DFT results

Q: What does PBE+D3 give for a sheet of tin(II) oxide (SnO) (space group Pmn2₁, no. 31) (1 ML)?
A: The valence band maximum below the vacuum level is 5.24 eV.
Measurements on SnO (P4/nmm) find an ionisation energy of 4.65 eV (film, p-type, measured in air, photoelectron spectroscopy in air).

Q: What does GGA-PBE give for the (112̄0) surface plane of InAlSb₂ (space group R3m, no. 160) (d_slab = 4.5 Å)?
A: The valence band maximum below the vacuum level is 4.78 eV.

Q: What does r²SCAN give for a sheet of boron monophosphide (BP) (space group P6₃/mmc, no. 194) (1 ML)?
A: The valence band maximum below the vacuum level is 5.28 eV.

Q: What does GGA-PBE give for the (110) surface of NbNO (space group I41md) (8.4 Å film)?
A: The valence band maximum below the vacuum level is 6.28 eV.

Task: estimate the r²SCAN result for the (110) surface of chalcopyrite MgSiN2 (space group I-42d) (4.9 Å film).
Answer: valence band maximum below the vacuum level 5.22 eV

Q: What does HSE06@PBE give for a sheet of 2H-WSSe (3 ML) (remark: doubtful)?
A: The valence band maximum below the vacuum level is 3.86 eV.

Q: What does HSE06@PBE give for the (001) surface of orthorhombic BaI2 (space group Pnma) (5.4 Å film)?
A: The valence band maximum below the vacuum level is 7.38 eV.

Q: What does rev-vdW-DF2 give for a sheet of GeBiSbTe₄ (space group R3m, no. 160) (1 ML) (remark: doubtful)?
A: The valence band maximum below the vacuum level is 4.84 eV.

Q: What does PBE+D3 give for a sheet of In4AlGaSe6 (remark: doubtful)?
A: The valence band maximum below the vacuum level is 5.85 eV.

Task: estimate the DFT-LDA result for a sheet of InGaS₂ (space group P6₃mc, no. 186) (1 ML) (remark: doubtful).
Answer: valence band maximum below the vacuum level 6.67 eV

Q: What does r²SCAN give for the (010) surface plane of polar orthorhombic zirconium(IV) oxide (d_slab = 10.1 Å)?
A: The valence band maximum below the vacuum level is 7.33 eV.

Task: estimate the r²SCAN result for the (010) surface plane of gold sesquioxide (Au₂O₃) (space group Fdd2, no. 43) (d_slab = 6.4 Å).
Answer: valence band maximum below the vacuum level 6.70 eV

Q: What does PBE+D3(BJ) give for a sheet of stannic fluoride (SnF₄) (space group I4/mmm, no. 139) (3 ML)?
A: The valence band maximum below the vacuum level is 10.65 eV.

Task: estimate the GGA-PBE result for the (001) surface plane of α-elemental tin (10.0 Å layer with hydrogen surface passivation).
Answer: valence band maximum below the vacuum level 4.84 eV

Task: estimate the DFT-LDA result for the (001) surface of alpha-NaVO3 (space group C2/c) (5.6 Å film).
Answer: valence band maximum below the vacuum level 7.49 eV

Task: estimate the LAK result for the (100) surface plane of Ga₂AlAs₃ (space group I4̄m2, no. 119) (d_slab = 6.1 Å).
Answer: valence band maximum below the vacuum level 5.42 eV